DFT results

- NiB (Cmcm), P substituting for B, 1 in 12: PBEsol+DMFT largest lasting moment of a d shell in the paramagnet 0.049 μB, largest instantaneous moment of a d shell 1.056 μB